Formula & System & Method & Remark & Change in the vacuum level difference across the slab relative to the undoped slab (positively polarised face minus negatively polarised face) [eV] \\
\hline
free-standing wz-GaN(0001) (bulk space group P6_3mc, thickness of 7 cation layers) & 2×2 supercell, 3 OH⁻ added on the face P points toward and 3 H⁺ on the opposite face, 1 substitutional Sc_Ga per 35 Å² in the middle layers & r²SCAN on r²SCAN+rVV10 geometries & not checked against measurements; sensitive to the arrangement of H; its sign can depend on which middle layer the dopants took & -0.02 \\